First-principles data

| Compound | Symmetry | Theory | V/N [A^3/atom] |
|---|---|---|---|
| Cu3F12FeRb2 | C2/m | r2SCAN+U | 14.8 |
| Fe2Si2Tm | I4/mmm | r²SCAN | 15.2 |
| AlPd3Zn2 | Cmmm | r²SCAN | 14.0 |
| CsH4KPd | I-4m2 | r²SCAN | 22.2 |
| Au5Ge2Sn2 | C2/m | r²SCAN | 21.9 |
| AuCa4In3 | P4/mmm | r²SCAN | 27.0 |
| CaPt2Si | P6222 | r²SCAN | 19.3 |
| Cs3Mn2H9 | P63/mmc | r²SCAN | 19.6 |
| Hf2Mg2O7Sr | I4/mmm | r²SCAN | 12.4 |
| Ba4As2I | R-3m | r2SCAN+rVV10 | 46.2 |
| AlGa3U2 | P6_3/mmc | r²SCAN | 19.1 |
| Ca8PtRh2 | Cm | r²SCAN | 29.4 |